1. normal-density amorphous SiO2 generated by bond switching, reaction Si-O + HF → Si-F + H-O of one molecule with one Si-O bond, for cleavage of one 1.62 Å bond selected for a low transition-state energy, where the attacked Si has 4 O neighbors and the departing O has 2 Si neighbors, with an Si–O–Si angle of 122°: rev-vdW-DF2 on r2SCAN+rVV10 geometries (remark: the same calculation in r2SCAN+rVV10 missed its lab check on reaction energies; the glass is a bond-switching model; the attacked bond doesn't fully break) ΔE_rxn (vs. free molecule + empty glass, negative = favourable) -0.51 eV
2. WCl* + H* → W* + HCl* on an Si-terminated tetragonal-phase WSi2(112) slab: RPBE//rev-vdW-DF2 (remark: this method puts whole depositions too far uphill) reaction energy E_rxn, non-interacting separate adsorbates 2.82 eV
3. amorphous InGaZnO4 (cooled at 3 K/ps), Zn atom (bonded to 4 O; 2.74 Å from the defect) at an O vacancy holding two H (charge +2; as one H on metal and a hydroxyl; the missing O was bonded to 3 In and 1 Zn; nearest metals In at 2.1 Å, In at 2.1 Å, In at 2.6 Å, Zn at 2.7 Å and Ga at 3.2 Å): r²SCAN (remark: not checked against measurements; a learned potential made the glass; without the cell's charged background, about 0.2 eV higher per unit of positive charge; with the core hole its sign may differ) ΔEB(Zn 1s, initial state) with respect to the pristine-film Zn average 0.38 eV, initial-state Zn 1s core-level binding energy shift relative to the same atom in the defect-free structure 0.36 eV
4. gas-phase electron-impact dissociative ionization SiF(NH2)3 + e⁻ → F⁺ + Si(NH2)3 + 2e⁻: ωB97M-V//ωB97X-D3(BJ) (remark: not checked against measurements) thermodynamic energy threshold E_thr at 0 K 24.52 eV
5. substitutional N at the O site in a-InGaZnO with In:Ga:Zn = 1:4:1, former O site (originally Zn/Zn/Ga/In neighbors at 1.96/1.98/2.02/2.17 Å), EF at CB edge, vs. 1/2 N2 and 1/2 O2: DD-PBE0 (remark: a learned potential made the glass; not checked against measurements, and a related check on crystals missed; one site in one model) defect formation energy, q = -1 3.09 eV
6. a-In–Ga–Zn–O with cation ratio In:Ga:Zn = 5:1:3, O atom (bonded to 4 In; 3.64 Å from the defect) at interstitial H (charge -1; as a hydroxyl; nearest metals Ga at 2.4 Å, Ga at 2.5 Å, In at 2.6 Å, Zn at 3.0 Å and In at 3.1 Å): LAK on r2SCAN geometries (remark: such values missed their lab check; a learned potential made the glass; it may ionize in a larger cell; metals trap two of the electrons, and in HSE06 such forms are almost never as stable as charge +1; includes a lasting rearrangement of the glass) ¹⁷O QCC (C_Q) -2.30 MHz
7. β-Si3N4 (0001) surface without adsorbates, N atom (bonded to 2 C and Hf, and to Si of the surface; one of 3 alike) of intact adsorbed Hf(NMe2)4, coverage = 0.67/nm2: HSE06 ΔSCF on r2SCAN+rVV10 geometries (remark: its lab check passed, but had no case like this; the surface is metastable, as it has a lower form; partly dissociated, with a bond stretched by over 18%) EB(N 1s) (adsorbate-free surface E_vac = 0, calibrated to one experimental line) 404.71 eV, ΔEB(N 1s) relative to the substrate line 2.05 eV
8. BH2OH adsorbed on Mo(110): rev-vdW-DF2 d(B_ads–Mo_surf), shortest 2.31 angstrom, d(H_ads–Mo_surf), shortest 1.94 angstrom, d(O_ads–Mo_surf), shortest 2.27 angstrom, longest B–H bond in the adsorbed species 1.30 angstrom, d_B–O of the adsorbed species 1.46 angstrom, d_O–H of the adsorbed species 0.98 angstrom
9. cyclo[C(CHC)CCHCHCH]* on Rh(211): RPBE//rev-vdW-DF2 (remark: the same calculation in rev-vdW-DF2 missed its lab check) ΔE_form (ref. CH4(g) and H2(g)) 9.33 eV
10. sinoite (Si2N2O), O antisite on the N site (O(N)), charge -2, spin 1/2, about C1 symmetry, nucleus: O with 2 Si at 1.61 to 1.71 Å, 3.65 Å from the atom with the most spin: r2SCAN on HSE06 geometries (remark: this charge is never the stable one; in a test radical the isotropic part was over 25% off the all-electron value) ¹⁷O hyperfine coupling (Axx + Ayy + Azz)/3 -50.1 MHz, ¹⁷O anisotropic HFCC A_aniso (A∥ = A_iso + 2A_aniso) -2.57 MHz
11. gas-phase reaction HfCl3(NH2) → HfCl3 + NH2: r2SCAN-D4//PBE0-D3(BJ) (remark: not checked against measurements) bond dissociation enthalpy at 298 K 431.2 kJ/mol
12. hcp Zn (space group No. 194): r2SCAN + Boltzmann transport EMFP at 295 K, ∥ a (ρλ product / phonon-limited resistivity) 15.8 nm, phonon-limited electron mean free path at 295 K along the c axis, calculated as ρλ divided by the phonon-limited resistivity 9.49 nm, current-weighted electron mean free path along the a axis at 295 K 16.1 nm, current-weighted electron mean free path along the c axis at 295 K 11.3 nm
13. bare hexagonal La2O3(0001) surface, adsorbed product of the step SiMe3(NMe2) → SiMe3* + NMe2*, coverage = 0.83/nm2: r2SCAN on r2SCAN+rVV10 geometries (remark: the product may have lower forms) adsorbate-induced VL shift vs. the surface before adsorption -0.24 eV
14. Ru(acac)3* → Ru(acac)2* + acac* on H-precovered Ru(0001) (5.0 H/nm²), 1.59 nm² cell, acac: acetylacetonate: rev-vdW-DF2 (remark: this method missed its lab check on clean surfaces' barriers; the search may have missed a lower arrangement of the layer; DFT didn't follow the whole path) activation barrier relative to the adsorbed reactant 0.23 eV
15. TS(RhCl(CO)2 + NH3 → RhH(NH2)Cl(CO)2, gas-phase oxidative addition), on the singlet potential energy surface: ωB97X-D3(BJ) length of the N-H bond being cleaved 1.78 angstrom, Mayer bond order (MBO) of the N–H bond being broken 0.31, interatomic distance R(Rh-N) of the incipient bond 1.97 angstrom, Mayer bond order of the forming Rh-N bond 0.77, interatomic distance R(Rh-H) of the incipient bond 1.55 angstrom, Mayer bond order of the forming Rh-H bond 0.72
16. amorphous Al2O3 with 7.2 OH per nm², dicarbonyl(methylcyclopentadienyl)(nitrosyl)molybdenum adsorbed on a full inhibitor layer of (dimethylamino)trimethylsilane (bound by SiMe3(NMe2) + H* → SiC3H9* + C2H7N; 2.7 per nm²), less one molecule per cell,, 1.11 nm² cell: HSE06-D3(BJ)//r2SCAN+rVV10 (remark: not checked against measurements; one patch of a glass that a learned potential made; the slab has a lower form) E_ads of the molecule (negative = bound) -0.92 eV
17. amorphous In-Ga-Zn oxide (In:Ga:Zn = 1:1:2), Zn atom (bonded to 4 O and 1 H; to 4 O without the defect; 2.09 Å from the defect) at interstitial H (charge -1; as H on metal; nearest metals Ga at 1.6 Å, Zn at 2.1 Å, Zn at 3.0 Å, In at 3.2 Å and Zn at 3.3 Å): LAK on r2SCAN geometries (remark: such values missed their lab check; a learned potential made the glass; usually not the lowest form at this charge; includes a lasting rearrangement of the glass) ⁶⁷Zn quadrupolar coupling constant C_Q -23.7 MHz
18. monoclinic Al7BN8 (space group No. 8), Y on the Al site (Y(Al)), ordered alloy, Wyckoff position 4b, coordinated by 4 N at an average distance of 1.90 Å: r²SCAN m_loc(Y), q = -1, PAW-sphere projection 0.17 Bohr magnetons
19. gaseous ZnMe(hfac), name: (hexafluoroacetylacetonato)(methyl)zinc: ωB97X-D3(BJ) energy of zero-point vibrations 2.817 eV
20. gas-phase electron-impact dissociative ionization GaBrI + e⁻ → Br⁺ + GaI + 2e⁻: PBE0-D3(BJ)//ωB97X-D3(BJ) (remark: not checked against measurements) thermodynamic energy threshold E_thr at 0 K 13.52 eV
21. amorphous MoO3 with 4.1 OH per nm² (a model of molybdenum's native oxide), reaction pyridine → C5H4N* + H* (by C-H scission), 1.46 nm² cell: HSE06-D3(BJ)//r2SCAN+rVV10 (remark: not checked against measurements; one patch of a glass that a learned potential made) final-state energy with products adsorbed, relative to reactants at infinite separation -1.47 eV
22. pre-reaction complex of the gas-phase silylation AlCl3 + SiH2Cl2 → Al(SiHCl2)Cl2 + HCl, singlet state: ωB97X-D3(BJ) aluminum–chlorine distance for the bond that the reaction cleaves 2.11 angstrom, bond order (Mayer) of the Al–Cl bond broken on going from reactants to products 1.11, hydrogen–silicon distance for the bond that the reaction cleaves 1.47 angstrom, bond order (Mayer) of the H–Si bond broken on going from reactants to products 0.94, r(Al–Si) for the bond made in the reaction 3.42 angstrom, Mayer bond order of the Al–Si bond formed in the reaction 0.02
23. gaseous IrCl2Br2, name: dibromodichloroiridium: ωB97M-V//ωB97X-D3(BJ) (remark: not checked against measurements; a ground state's spin is unsure) adiabatic ionisation potential (AIP) 9.17 eV, EA_adiab 4.68 eV
24. clean p(2×2)-reconstructed Ge(100) surface with asymmetric (buckled) dimers after uptake of 3.1 HBr/nm², A = 1.28 nm² per surface cell: r2SCAN+rVV10 (remark: this method missed its lab check on level shifts) change in vacuum level on surface modification, aligned to the potential in the slab interior 0.73 eV